Compound & Symmetry & Case & Theory & Remark & Result \\
\hline
SnGe₅Si₈ & R3m & neutral germanium self-interstitial, 42-atom host supercell, chemical potentials taken from the elemental phases & optB88-vdW & doubtful: it includes the strain energy of another functional's geometry & formation energy 3.02 eV \\
MgRhSi₂ & Cmcm & (0 1 0) surface, 13.4 Å thick film & LDA & - & calculated band gap 0.00 eV \\
InGa₄AsSb₄ & Cm & neutral gallium vacancy (site 4 of 4), 30-atom host supercell, chemical potentials taken from the elemental phases & LDA & doubtful: it includes the strain energy of another functional's geometry & formation energy 2.39 eV \\
Hf2Mo3Si4 & P21/c & - & PET-OMat-S (machine-learned potential) & - & formation energy -0.65 eV per atom \\
Ba₃FeTa₂O₉ & P3̄m1 & - & SevenNet-l3i5 (machine-learned potential) & - & bulk modulus 128 GPa \\
Ba₄GeBr₄ & C2/m & (0 1 0) surface, 9.5 Å thick film & HSE06 & - & surface energy 0.37 J/m² \\
NaCl-type RaO & - & - & SCAN+rVV10 & doubtful: it includes the strain energy of another functional's geometry & formation energy -2.65 eV per atom \\
chalcopyrite AgAlTe₂ & - & gallium-for-aluminum substitution, substituted fraction x = 1/8 & r²SCAN & - & substitution energy 0.41 eV \\
Rb8Pt2AsP3 & Cm & - & WC & doubtful: it includes the strain energy of another functional's geometry & energy of mixing from Rb4PtAs2 and Rb4PtP2 in the R-3m structure -0.271 meV/atom \\
Ti₂Al₂Hf₂C₅ & R3̄m & neutral titanium vacancy, 33-atom host supercell, chemical potentials taken from the elemental phases & HSE06 & doubtful: it includes the strain energy of another functional's geometry & formation energy 5.16 eV \\
MgCdHgTe₃ & Cm & (0 1 0) surface, 6.9 Å thick film & PBEsol & - & ionization potential 5.28 eV \\
In₂S₃ & R3̄c & arsenic-for-sulfur substitution, substituted fraction x = 1/18 & PBEsol & - & substitution energy 2.13 eV \\
U₂N₂Te & I4/mmm & (1 0 1) surface, 7.3 Å thick film & PBEsol+SOC & - & surface energy 1.29 J/m² \\
Sn₃Ge₃STe₅ & P1 & neutral sulfur-on-tin antisite (next to 2 S and 4 Te), 24-atom host supercell, chemical potentials taken from the elemental phases & HSE06 & doubtful: it includes the strain energy of another functional's geometry & formation energy 1.33 eV \\
CsLaTe₂ & R3m & bismuth-for-tellurium substitution (site 1 of 2), substituted fraction x = 1/14 & r²SCAN & - & net spin moment of the cell 1 μB; largest spin moment on one atom 0.482 μB \\
ScRhPtSn & I4̄m2 & (1 0 0) surface, 4.2 Å thick film & LDA & - & work function 3.88 eV \\
Hf3Ir2RhAl3 & P-62m & (10-10) surface, 18.6 Å film & r²SCAN & - & surface energy 2.38 J/m² \\
CaZnIn & P31m & neutral indium-on-zinc antisite, 27-atom supercell & HSE06 & - & density of states within about 0.4 eV of the Fermi level 0.455 states/eV per atom \\
Ca₃Cu₄Ga₄ & I4̄3m & (0 0 1) surface, 11.1 Å thick film & r²SCAN & - & work function 4.27 eV \\
LaNiIn & P6̄2m & (101̄0) surface, 6.4 Å thick film & r²SCAN & - & surface energy 1.13 J/m² \\
Zn₁₃Fe₂S₆Se₉ & P1 & short dopant–dopant distance & r²SCAN & doubtful: the cell isn't fully relaxed & net spin moment of the cell 8 μB; largest spin moment on one atom 3.426 μB; interaction energy of the pair (negative for attraction) 0.023 eV \\
Ta2Pt2Se5Te3 & P3m1 & - & HISS & - & density of states within about 0.4 eV of the Fermi level 0.306 states/eV per atom \\
MgHg₄Se₅ & I4̄m2 & (1 0 0) surface, 4.3 Å thick film & HSE06 & - & ionization potential 5.97 eV \\
Zr₄CN₃ & P4/mmm & boron-for-carbon substitution, substituted fraction x = 1/4 & SOGGA11 & - & density of states within about 0.4 eV of the Fermi level 0.293 states/eV per atom \\